DFT results

When YAgTe2O8 [I-4] is calculated with r²SCAN shifted to the HSE06 gap, the computed excess of the optical onset over the energy gap is 0.60 eV, the threshold energy for direct absorption of 10 per micrometer is 3.61 eV, the direct optical absorption coefficient α at λ = 589 nm is 0.00 per μm and the ideal solar cell efficiency for a 0.5 μm thick absorber with direct absorption only is 7.0 %. We ran r²SCAN+rVV10 shifted to the HSE06 gap on LiHgI3 [Cmc2_1] and found that its computed excess of the optical onset over the energy gap is 0.03 eV, its threshold energy for direct absorption of 10 per micrometer is 3.22 eV, its direct optical absorption coefficient α at λ = 589 nm is 0.00 per μm and its ideal solar cell efficiency for a 0.5 μm thick absorber with direct absorption only is 7.9 %. When TiTa3(PO4)6 [P1] is calculated with r²SCAN+U shifted to the HSE06 gap, the computed excess of the optical onset over the energy gap is 0.04 eV, the threshold energy for direct absorption of 10 per micrometer is 5.32 eV, the direct optical absorption coefficient α at λ = 589 nm is 0.93 per μm and the ideal solar cell efficiency for a 0.5 μm thick absorber with direct absorption only is 13.0 %. We ran r²SCAN shifted to the HSE06 gap on Cd3TeO6 [P21/c] and found that its computed excess of the optical onset over the energy gap is 0.88 eV, its threshold energy for direct absorption of 10 per micrometer is 3.92 eV, its direct optical absorption coefficient α at λ = 589 nm is 0.00 per μm and its ideal solar cell efficiency for a 0.5 μm thick absorber with direct absorption only is 3.3 %. We ran r²SCAN+rVV10 shifted to the HSE06 gap on MgCdTe2 [R3m] and found that its computed excess of the optical onset over the energy gap is 0.04 eV, its threshold energy for direct absorption of 10 per micrometer is 3.19 eV, its direct optical absorption coefficient α at λ = 589 nm is 0.00 per μm and its ideal solar cell efficiency for a 0.5 μm thick absorber with direct absorption only is 16.8 %. We ran r²SCAN shifted to the HSE06 gap on HfZrRh2Sb2 [R3m] and found that its computed excess of the optical onset over the energy gap is 0.94 eV, its threshold energy for direct absorption of 10 per micrometer is 2.50 eV, its direct optical absorption coefficient α at λ = 589 nm is 0.0060 per μm and its ideal solar cell efficiency for a 0.5 μm thick absorber with direct absorption only is 7.9 %. When CsKCo2Br8 [P-1] is calculated with r²SCAN+U+rVV10 shifted to the HSE06 gap, the computed excess of the optical onset over the energy gap is 0.04 eV, the threshold energy for direct absorption of 10 per micrometer is 2.30 eV, the direct optical absorption coefficient α at λ = 589 nm is 0.00 per μm and the ideal solar cell efficiency for a 0.5 μm thick absorber with direct absorption only is 18.5 %. We ran r²SCAN+rVV10 shifted to the HSE06 gap on Cs2CeU2Se6 [C2/m] and found that its computed excess of the optical onset over the energy gap is 0.08 eV, its threshold energy for direct absorption of 10 per micrometer is 0.72 eV, its direct optical absorption coefficient α at λ = 589 nm is 4.4 per μm and its ideal solar cell efficiency for a 0.5 μm thick absorber with direct absorption only is 17.4 %.